* Ti2ON2 (P1): DFT (r2SCAN) mass density 4.43 g cm⁻³, signed distance to the hull of all other phases (positive above) 59 meV per atom, cohesive energy of the solid 6.49 eV atom⁻¹
* RuRe2N (P-6m2): DFT (r2SCAN) mass density 16.94 g cm⁻³, cohesive energy of the solid 6.56 eV atom⁻¹, DOS(EF) 0.451 per eV per atom
* InGa3O6 (P-1): DFT (r2SCAN) mass density 6.12 g cm⁻³, signed distance to the hull of all other phases (positive above) 20 meV per atom, cohesive energy of the solid 4.80 eV atom⁻¹
* VMgS2 (R-3m): r²SCAN+rVV10 mass density 3.47 g cm⁻³, signed distance to the hull of all other phases (positive above) 65 meV per atom, cohesive energy of the solid 4.68 eV atom⁻¹
* gallium vanadate (Cmcm): r²SCAN+U mass density 4.46 g cm⁻³, signed distance to the hull of all other phases (positive above) -14 meV per atom
* PaTe3 (P2_1/m): vdW-DF-cx mass density 8.25 g cm⁻³, signed distance to the hull of all other phases (positive above) -41 meV per atom, DOS(EF) 0.81 per eV per atom
* MnAs2O6 (P63/mcm): r²SCAN+U mass density 5.24 g cm⁻³, signed distance to the hull of all other phases (positive above) 11 meV per atom
* CoFeB (Ima2): DFT (r2SCAN) mass density 7.85 g cm⁻³, signed distance to the hull of all other phases (positive above) 22 meV per atom, cohesive energy of the solid 5.43 eV atom⁻¹, DOS(EF) 0.49 per eV per atom
* Lu2PbS4 (Pnma): DFT (r2SCAN) mass density 6.82 g cm⁻³, signed distance to the hull of all other phases (positive above) 49 meV per atom, cohesive energy of the solid 5.12 eV atom⁻¹ [measured: Lu2PbS4 (phase not stated): density = 6.964 g/cm³ (orthorhombic, X-ray density)]
* Fe5SiSb2 (I4/mcm): DFT (r2SCAN) mass density 8.10 g cm⁻³, signed distance to the hull of all other phases (positive above) 307 meV per atom, cohesive energy of the solid 3.95 eV atom⁻¹, DOS(EF) 0.72 per eV per atom
* Nd2Se3 (Fddd): DFT (r2SCAN) mass density 5.35 g cm⁻³ [measured: Nd2Se3 (I-43d): density = 6.67 g/cm³]
* CaY6ThC10 (Pm): DFT (PBEsol) mass density 5.36 g cm⁻³, signed distance to the hull of all other phases (positive above) 35 meV per atom, DOS(EF) 0.36 per eV per atom
* ScIr3B (Pm-3m): DFT (r2SCAN) mass density 15.05 g cm⁻³, signed distance to the hull of all other phases (positive above) 92 meV per atom, cohesive energy of the solid 7.02 eV atom⁻¹, DOS(EF) 0.42 per eV per atom
* niobium nitride (P-62m): DFT (r2SCAN) mass density 7.75 g cm⁻³, cohesive energy of the solid 6.95 eV atom⁻¹, DOS(EF) 0.117 per eV per atom [measured: NbN (NaCl type, Fm-3m): cohesive energy = 7.49 eV per atom; NbN (hexagonal): density = 8.43 g/cm³]
* GeSiS3 (P1): r²SCAN+rVV10 mass density 2.69 g cm⁻³, signed distance to the hull of all other phases (positive above) 44 meV per atom, cohesive energy of the solid 4.14 eV atom⁻¹
* VTi2C3 (P6_3/mmc): DFT (PBEsol) mass density 5.34 g cm⁻³, signed distance to the hull of all other phases (positive above) 40 meV per atom, DOS(EF) 0.55 per eV per atom